DFT results

SiO2(101) (α-cristobalite, 4.9 F nm⁻²), surface O atom (bonded to Si, and to O of the adsorbate; 2.5 Å below the adsorbate-free surface's top heavy atom) beside adsorbed atomic O, adsorbed at a surface density of 0.61 × 10¹⁴ per cm²
functional: PBEsol ΔSCF on r2SCAN+rVV10 geometries
remark: its lab check passed, but had no case like this; a bond of the surface opens; less sure, as electrons probably drifted into a level that the hole pulls down
core-level O 1s binding energy (from the vacuum level of the adsorbate-free surface, calibrated to one measured line): 540.27 eV
core-level O 1s binding-energy shift (relative to the substrate's own line): 1.34 eV

aqueous half-reaction [SnCl4(OH)2]²⁻ + 2 H⁺ + 2 e⁻ ⇌ [SnCl4]²⁻ + 2 H2O
functional: ωB97M-V/SMD//B3LYP-D4 with 12 explicit outer waters plus a DLPNO-CCSD(T) correction found without them
remark: the method's mean absolute error on like measurements is 0.09 V; a species may have a lower form
standard reduction potential vs SHE: 0.22 V

the reaction Ru(cymene)* → Ru* + cymene* on Ru(10-11), cymene: p-cymene
functional: optB88-vdW//rev-vdW-DF2
remark: the same calculation in rev-vdW-DF2 missed its lab check; the path may rise further; only an estimate, as no saddle converged
activation barrier from the adsorbed reactant: 1.14 eV

hafnium zirconate (Pc, No. 7), Mg-on-Hf substitution, total magnetization (μB): 1 for q = +1, 0 for q = 0, metastable minimum for q = 0
functional: DD-r2SCAN
remark: the same atoms are lower as another defect
mass-weighted displacement ΔQ between the charge states (+1/0): 2.85 amu^½ Å
largest displacement of an atom between the charge states (+1/0): 0.19 Å